[DFT (PBEsol)] Sc-Zr-Ag compound Sc4ZrAg5 [P4/mmm], (110)-oriented surface, 9.5 Å thin film: work function = 3.7 eV